Simulation summary

SrBi₂O₄ in No. 12, gap: HSE06, wavelength: 193, period: 100, width: 30, height: 100 | r2SCAN+rVV10 with the gap of HSE06, with independent particles | 193 nm refractive index (RI) of the film: 2.19 | imaginary part of the film's refractive index at 193 nm: 1.18
LiInO2 in I41/amd, gap: G0W0, wavelength: 193, period: 100, width: 30, height: 150 | r2SCAN with the gap of G0W0 from r2SCAN, with independent particles | 193 nm refractive index (RI) of the film: 2.17 | imaginary part of the film's refractive index at 193 nm: 0.40
Ho₆TaO₁₂ in No. 148, gap: own, wavelength: 193, period: 100, width: 30, height: 150 | r2SCAN with the gap of VASP's r2SCAN, with independent particles | 193 nm refractive index (RI) of the film: 2.34 | imaginary part of the film's refractive index at 193 nm: 0.59
Zr₄CuP in No. 124, gap: HSE06, wavelength: 193, period: 100, width: 30, height: 150 | PBEsol, with independent particles | 193 nm refractive index (RI) of the film: 1.64 | imaginary part of the film's refractive index at 193 nm: 2.19
Ca3Ti2O7 in Cmcm, gap: G0W0, wavelength: 193, period: 100, width: 30, height: 150 | r2SCAN with the gap of G0W0 from r2SCAN, with independent particles | 193 nm refractive index (RI) of the film: 2.48 | imaginary part of the film's refractive index at 193 nm: 1.29
orthorhombic perovskite NdScO₃, gap: G0W0, wavelength: 193, period: 100, width: 30, height: 150 | r2SCAN with the gap of G0W0 from r2SCAN, with independent particles | 193 nm refractive index (RI) of the film: 2.45 | imaginary part of the film's refractive index at 193 nm: 0.00
ScRu₃Al₂ in No. 65, gap: HSE06, wavelength: 193, period: 100, width: 30, height: 150 | PBEsol, with independent particles | 193 nm refractive index (RI) of the film: 1.66 | imaginary part of the film's refractive index at 193 nm: 2.18
YAuAl in Pnma, gap: HSE06, wavelength: 193, period: 100, width: 30, height: 150 | r2SCAN, with independent particles | 193 nm refractive index (RI) of the film: 1.58 | imaginary part of the film's refractive index at 193 nm: 2.21